compound; symmetry; system; method; remark; ΔHf [eV atom⁻¹]
Pt₄S₃Se₅; #156; P3m1 atomic arrangement with 12% mixed pairs; DFT-LDA; doubtful: it includes the strain energy of another functional's geometry; -0.43
GePd₂; #62; -; PET-OMat-S (machine-learned potential); -; -0.52
AlAs₂In₃P₂; #5; -; DFT-LDA; -; -0.29
AlB₇N₈; #8; -; r²SCAN+D3(BJ); -; -1.26
CGe₃; #115; -; MS2; -; 0.54
Sn2HfZrO6; P4/mmm; -; RPBE; -; -2.23
Al₁₁Ta₂Ti₃; #99; -; GGA-PBE; doubtful: it includes the strain energy of another functional's geometry; -0.35
Fe2CoPt2Ni3; Pmm2; -; PET-OMat-S (machine-learned potential); -; -0.15
Hf₃N₄Ta; #166; -; GGA-PBE; -; -1.51
AgGeN; #186; -; GGA-PBE; -; 0.31
GeSn; #186; -; PET-MAD-S 1.6 (machine-learned potential); -; 0.03
MgSnSi2O7; C2; -; GGA-PBE; -; -2.48
AsGa₂P; #156; -; GGA-PBEsol; -; -0.34
BaCuNiP₂; #119; -; MACE-MPA-0 (machine-learned potential); -; -0.65
HfO₆Pb₂Sn; #107; -; SevenNet-l3i5 (machine-learned potential); -; -1.98
CdPbS₂; #160; -; PET-MAD-S 1.6 (machine-learned potential); -; -0.64
Na5LiS6; Amm2; -; SevenNet-0+D3(BJ) (machine-learned potential); -; -0.98
TaSiC2; P63mc; -; r²SCAN; -; -0.01
Ni3ZnC; Pm-3m; -; SevenNet-0 (machine-learned potential); -; -0.09
S₃Se₅Sn₄; #8; -; DFT-LDA; -; -0.38
Cd₂Cl₃Ge₂N₃; #146; -; r²SCAN+D3(BJ); doubtful: it includes the strain energy of another functional's geometry; -0.35
Ag4InGe; P-6m2; -; BLYP; doubtful: it includes the strain energy of another functional's geometry; 0.17
GaLiMg₁₄; #38; -; GGA-PBE; doubtful: it includes the strain energy of another functional's geometry; -0.03
Hf₄S₅Se₃; #8; Cm atomic arrangement with 58% mixed pairs; PBEsol+D3(BJ); -; -1.56